* (001)-oriented polar orthorhombic Hf<sub>0.5</sub>Zr<sub>0.5</sub>O<sub>2</sub> (space group Pca2_1) between short-circuited (110)-oriented molybdenum electrodes, 8 cation layers, chemically ordered alloy, body-centered cubic Mo strained into lattice match with the film, sharp-interface monodomain model, P relative to Fm-3m fluorite, top-interface O excess of 1/2 per terminating cation, polarized from bottom to top: RPBE on r²SCAN+rVV10 geometries (remark: not checked against measurements; includes any change in the interface's reconstruction) energy change from the stoichiometric interface (relative to O2 at 0 K, uncorrected) -3.68 eV per O added
* TiN/o-Hf<sub>0.5</sub>Zr<sub>0.5</sub>O<sub>2</sub>/TiN stack in short circuit ((001)-oriented Pca2_1 film, Ti-terminated (111) electrodes), film: 8 cation layers of ordered alloy, electrodes: rock-salt TiN strained to film, model: abrupt and single-domain, P reference: cubic fluorite, top interface: 1/6 O added per outermost cation, P direction: toward top: LDA on r²SCAN+rVV10 geometries (remark: not checked against measurements; the reference film became distorted at an interface; includes any change in the interface's reconstruction) energy change from the stoichiometric interface (relative to O2 at 0 K, uncorrected) -5.50 eV per O added
* (111)-oriented polar orthorhombic Hf<sub>0.5</sub>Zr<sub>0.5</sub>O<sub>2</sub> (space group Pca2_1) between short-circuited (0001)-oriented ruthenium electrodes, 6 cation planes thick, ordered alloy, hcp Ru strained to fit the film, abrupt single-domain model, polarization counted from cubic fluorite, with 1 O added for each outermost cation at its top interface, polarized away from the top interface: PBEsol with a finer k-mesh on r²SCAN+rVV10 geometries (remark: not checked against measurements; includes any change in the interface's reconstruction) energy change from the stoichiometric interface (relative to O2 at 0 K, uncorrected) -2.23 eV per O added
* (001)-oriented polar orthorhombic Hf<sub>0.5</sub>Zr<sub>0.5</sub>O<sub>2</sub> (space group Pca2_1) between short-circuited (110)-oriented tungsten electrodes, 8 cation planes thick, ordered alloy, bcc W strained to fit the film, abrupt single-domain model, polarization counted from cubic fluorite, with 1 O added for each outermost cation at its top interface, polarized away from the top interface: r²SCAN+rVV10 (remark: not checked against measurements; includes any change in the interface's reconstruction) energy change from the stoichiometric interface (relative to O2 at 0 K, uncorrected) -4.07 eV per O added